Calculated properties

β-Si₃N₄, carbon replacing silicon (CSi), atoms exchanged with reservoirs of the pure elements by r2SCAN with HSE06 band edges (remark: not checked against measurements) -> defect formation enthalpy with the Fermi energy at midgap 5.97 eV, favoured charge state with the Fermi energy at the middle of the band gap 0.00 e
GeSi₃ [P4̄m2, no. 115], gadolinium replacing silicon (GdSi), ordered alloy, 2g site coordinated by 2 Si and 2 Ge (mean distance 2.38 Å), elemental reservoirs by rev-vdW-DF2 with HSE06 band edges (remark: not converged with the cell's size; the guest's 4f shell is frozen; not checked against measurements) -> defect formation enthalpy with the Fermi energy at midgap 1.98 eV, favoured charge state with the Fermi energy at the middle of the band gap -1 e
GaInZnO₄ [R3m, no. 160], niobium replacing indium (NbIn), atoms exchanged with reservoirs of the pure elements by HSE06 (remark: a hybrid suits this metal reservoir poorly; not checked against measurements) -> defect formation enthalpy with the Fermi energy at midgap -4.39 eV, favoured charge state with the Fermi energy at the middle of the band gap 2 e, E_f(q = +2, EF = E_VBM) -7.43 eV, E_f(q = +1, EF = E_VBM) -4.61 eV
B4C [Cm], interstitial O, with the pure elements as reservoirs by r2SCAN with HSE06 band edges (remark: a lower state may be missing; not checked against measurements) -> defect formation enthalpy with the Fermi energy at midgap -1.75 eV, favoured charge state with the Fermi energy at the middle of the band gap 0.00 e
GaN, oxygen interstitial (Oᵢ), atoms exchanged with reservoirs of the pure elements by r2SCAN with HSE06 band edges (remark: a lower state may be missing; not checked against measurements) -> defect formation enthalpy with the Fermi energy at midgap 1.82 eV, favoured charge state with the Fermi energy at the middle of the band gap 0.00 e
rhombohedral TiBaO₃ [R3m, no. 160], gallium replacing titanium (GaTi), atoms exchanged with reservoirs of the pure elements by r2SCAN with HSE06 band edges (remark: not checked against measurements) -> defect formation enthalpy with the Fermi energy at midgap 5.11 eV, favoured charge state with the Fermi energy at the middle of the band gap -1 e
rutile TiO₂, lanthanum replacing titanium (LaTi), atoms exchanged with reservoirs of the pure elements by HSE06 (remark: a hybrid suits this metal reservoir poorly; not checked against measurements) -> defect formation enthalpy with the Fermi energy at midgap 2.37 eV, favoured charge state with the Fermi energy at the middle of the band gap -1 e, E_f(q = +1, EF = E_VBM) 2.07 eV, E_f(q = -1, EF = E_VBM) 4.07 eV
β-Ga₂O₃, hydrogen replacing oxygen (HO), 4i site, CN = 3 (Ga), d_avg = 1.87 Å, each μ equal to that of the pure element by rev-vdW-DF2 with HSE06 band edges (remark: not checked against measurements) -> defect formation enthalpy with the Fermi energy at midgap 3.07 eV, favoured charge state with the Fermi energy at the middle of the band gap 1 e
rhombohedral Sb2Te3 [R-3m], Hf on Sb's site, with the pure elements as reservoirs by r2SCAN+rVV10 with HSE06 band edges (remark: an unsure finite-size correction; not checked against measurements) -> defect formation enthalpy with the Fermi energy at midgap -1.97 eV, favoured charge state with the Fermi energy at the middle of the band gap 1 e
alpha-As₂Se₃, zinc interstitial (Znᵢ), atoms exchanged with reservoirs of the pure elements by HSE06 (remark: a lower state may be missing; not checked against measurements) -> defect formation enthalpy with the Fermi energy at midgap 0.34 eV, favoured charge state with the Fermi energy at the middle of the band gap 2 e, E_f(q = +2, EF = E_VBM) -1.71 eV, E_f(q = 0, EF = E_VBM) 0.80 eV
B-Ta₂O₅, gold interstitial (Auᵢ), atoms exchanged with reservoirs of the pure elements by r2SCAN with HSE06 band edges (remark: a lower state may be missing; not checked against measurements) -> defect formation enthalpy with the Fermi energy at midgap 2.95 eV, favoured charge state with the Fermi energy at the middle of the band gap 1 e
cubic Sc₂O₃ [Ia3̄, no. 206], chromium replacing scandium (CrSc), 8a site, 6-fold coordinated by O, average neighbour distance 2.12 Å, with elemental reservoirs by rev-vdW-DF2 with HSE06 band edges (remark: not checked against measurements) -> defect formation enthalpy with the Fermi energy at midgap 4.27 eV, favoured charge state with the Fermi energy at the middle of the band gap 0.00 e
ZrO₂ [P4₂/nmc, no. 137], aluminum interstitial (Alᵢ), atoms exchanged with reservoirs of the pure elements by HSE06 (remark: a lower state may be missing; not checked against measurements) -> defect formation enthalpy with the Fermi energy at midgap -1.89 eV, favoured charge state with the Fermi energy at the middle of the band gap 3 e, E_f(q = +3, EF = E_VBM) -10.49 eV, E_f(q = +1, EF = E_VBM) -0.41 eV
h-BN [P63/mmc], interstitial Cr, with the pure elements as reservoirs by rev-vdW-DF2 with HSE06 band edges (remark: a lower state may be missing; not checked against measurements) -> defect formation enthalpy with the Fermi energy at midgap 4.11 eV, favoured charge state with the Fermi energy at the middle of the band gap 1 e
rutile MgF₂, phosphorus interstitial (Pᵢ), atoms exchanged with reservoirs of the pure elements by rev-vdW-DF2 with HSE06 band edges (remark: a lower state may be missing; not checked against measurements) -> defect formation enthalpy with the Fermi energy at midgap 6.10 eV, favoured charge state with the Fermi energy at the middle of the band gap 1 e
orthorhombic Ta₃N₅, molybdenum interstitial (Moᵢ), atoms exchanged with reservoirs of the pure elements by rev-vdW-DF2 with HSE06 band edges (remark: a lower state may be missing; an unsure finite-size correction; not checked against measurements) -> defect formation enthalpy with the Fermi energy at midgap -0.12 eV, favoured charge state with the Fermi energy at the middle of the band gap 4 e